Calculated properties

clean Ru(0001) vs. amorphous SiO₂ with 4.1 OH/nm², initial uptake of RuO4 after the inhibitor butylphosphonic acid (100 Pa; a full layer wherever it stays), precursor gas at 10 Pa by transition-state theory on rev-vdW-DF2//r2SCAN+rVV10 (no better than guessing on published processes) (remark: this method missed its lab check on sticking probabilities; first steps on ideal surfaces, not a film's selectivity; one patch of a glass that a learned potential made; the slab has a lower form; this approach missed its lab check on selectivity; uptake on Ru(0001) may be too low) → log10 uptake rate on Ru(0001) minus log10 uptake rate on SiO₂ at 150 °C 1.2, log10 uptake rate on Ru(0001) minus log10 uptake rate on SiO₂ at 250 °C 0.9